Computed values

With r2SCAN meta-GGA, we obtain for tetragonal AgNi2VS4 [P-42m] (remark: without LO-TO splitting) a highest zone-center phonon frequency of 441 cm-1.